Simulation summary

Compound  Symmetry  Case  Theory  Remark  Calculated bandgap energy [eV]
Mg₃BN₃  No. 123  (001) in-plane biaxial strain of +3%  WC  doubtful: the gap is so narrow that the bands may be crossed or inverted  0.08